Simulation summary

crystal; space group; method; remark; formation energy per atom [eV per atom]
Sc2SbO2; No. 139; HSE; doubtful: it includes the strain energy of another functional's geometry; -2.8